CdHgSe$_{2}$ (P3m1, trigonal) / HSEsol / calculated direct gap E$_{g}$,dir: 0.493 eV
cubic double perovskite strontium zinc tungstate / PET-OMat-S (machine-learned potential) / lowest zone-center optical phonon frequency (negative if imaginary): -139.7 1/cm
PbS (lead(II) sulfide), sheet / r2SCAN / ionization potential (IP): 4.64 eV
SrCdOTe (Cmcm) / rev-vdW-DF2 / mean atomic volume: 24.3 Å³/atom
Bi$_{2}$TlIn (P3m1, trigonal) / r2SCAN / mean atomic volume: 40.0 Å³/atom
Ni$_{2}$PBr (R3m, rhombohedral) / MS2 / magnetization M: 0.27 μB per atom
SnZrPb$_{2}$O$_{6}$ (Fm$\bar{3}$m, cubic) / PBEsol (remark: doubtful) / reciprocal of the direction-averaged inverse hole effective mass: 0.764 m₀
Na2Ti2Sb2O (I4/mmm), +1.2% biaxial strain in the (110) plane / LDA / electronic density of states near the Fermi level (within about 0.2 eV): 0.570 states/eV per atom / largest atomic spin magnetic moment: 0.000 Bohr magnetons
ZnCs4Cl6 (Im-3m, cubic), ε_[001] = +3%, uniaxial / PBEsol / mean atomic volume: 40.6 Å³/atom
Ti$_{2}$MoSe$_{6}$ (C2/m, monoclinic) / r2SCAN+rVV10 / a-axis lattice constant: 17.97 Å / b-axis lattice constant: 3.450 Å / c-axis length: 6.157 Å / ρ: 5.790 g/cm^3 / mean distance to the closest neighbouring atom: 2.530 Å / β (conventional cell): 90.02 deg
Ni$_{2}$K$_{2}$Rb$_{4}$O$_{5}$ (P4$_{2}$/mnm, tetragonal) / r2SCAN / largest atomic spin magnetic moment: 1.370 Bohr magnetons
Ir2PtPdSi4 (Pm), -3.6% biaxial strain in the (001) plane / r2SCAN / electronic density of states near the Fermi level (within about 0.2 eV): 0.133 states/eV per atom
GaIn$_{2}$ScO$_{6}$ (P$\bar{6}$m2, hexagonal), at 8 GPa / PBE / volume change: -4.475 %
TaBiCa$_{2}$O$_{6}$ (Pmm2, orthorhombic) / rev-vdW-DF2 / electron effective mass m*: 2.33 m₀
Cu2SnO4 (Fd-3m) / PBE / magnetization M: 0.00 μB per atom
MoTaGeSi$_{3}$ (Amm2, orthorhombic) / RPBE / calculated bandgap energy: 0.00 eV